First-principles data

Mo3 S2 Se4 (P-3m1) was studied in rVV10, where its D(E) averaged from about 0.2 eV below to about 0.2 eV above EF equals 0.449 states/eV per atom.